Computed values

orthorhombic Ba2BiSbS5 (space group Cmc21, no. 36) by r2SCAN => non-SOC r2SCAN band gap 0.39 eV
C16H13Cl (space group P-1) by r2SCAN => non-SOC r2SCAN band gap 3.30 eV
rhombohedral barium yttrium indium sulfide Ba3YInS6 (space group R-3c, no. 167) by r2SCAN => non-SOC r2SCAN band gap 2.94 eV
orthorhombic mercury beryllium telluride HgBeTe2 (space group Pmc21, no. 26) by r2SCAN => non-SOC r2SCAN band gap 0.94 eV
trigonal cesium rubidium thallium hydride Cs3RbTl2H6 (space group P-3m1, no. 164) by r2SCAN => non-SOC r2SCAN band gap 1.84 eV
BiTaO4 (space group Cm) by r2SCAN => non-SOC r2SCAN band gap 3.33 eV; vs measured: BiTaO4 (phase not stated): band gap 2.6 eV
orthorhombic Zr2N2Te (space group Immm, no. 71) by r2SCAN => non-SOC r2SCAN band gap 0.69 eV
Ag3InTiSe4 (space group P-43m) by r2SCAN => non-SOC r2SCAN band gap 1.49 eV